First-principles data

N3ScW (space group R3c, rhombohedral) by DFT-PBEsol (remark: without LO-TO splitting) → highest-frequency Γ mode without LO–TO splitting 947 1/cm
ordered Ge0.125Si0.875C (space group R3m, rhombohedral) by DFT-PBEsol (remark: without LO-TO splitting) → highest-frequency Γ mode without LO–TO splitting 930 1/cm
AuBa2Cu (space group P63/mmc, hexagonal), ε_[1-100] = +0.75%, uniaxial by CHGNet 0.3.0 (machine-learned potential) (remark: without LO-TO splitting) → highest-frequency Γ mode without LO–TO splitting 113 1/cm
ordered Cs1.5Rb0.5PdTe2 (space group C2, monoclinic) by DFT-r2SCAN (remark: without LO-TO splitting) → highest-frequency Γ mode without LO–TO splitting 189 1/cm
BaGe2LaZn2 (space group P-3m1, trigonal) by SevenNet-l3i5 (machine-learned potential) (remark: without LO-TO splitting) → highest-frequency Γ mode without LO–TO splitting 190 1/cm
Mn2FeGa (space group F-43m) by DFT-r2SCAN (remark: doubtful; without LO-TO splitting) → highest-frequency Γ mode without LO–TO splitting 280 1/cm
Be2SnSiAs4 (space group I-4), +0.8% biaxial strain in the (110) plane by HISS (remark: without LO-TO splitting) → highest-frequency Γ mode without LO–TO splitting 554 1/cm
antiperovskite InLa3O, ε_[110] = +0.75%, uniaxial by DFT-HSE06 (remark: without LO-TO splitting) → highest-frequency Γ mode without LO–TO splitting 339 1/cm
BaMgTe2 (space group R3m, rhombohedral) by DFT-r2SCAN (remark: without LO-TO splitting) → highest-frequency Γ mode without LO–TO splitting 219 1/cm
ordered Hg0.25Zn0.75S0.5Se0.5 (space group Pm, monoclinic), ε_[100] = +3%, uniaxial by DFT-r2SCAN (remark: without LO-TO splitting) → highest-frequency Γ mode without LO–TO splitting 312 1/cm
ordered Hf0.5Zr1.5Pt (space group P4mm, tetragonal) by DFT-r2SCAN (remark: without LO-TO splitting) → highest-frequency Γ mode without LO–TO splitting 226 1/cm
monoclinic zirconium molybdate (space group C2/c, monoclinic), ε_[001] = -2.25%, uniaxial by DFT-r2SCAN (remark: without LO-TO splitting) → highest-frequency Γ mode without LO–TO splitting 1023 1/cm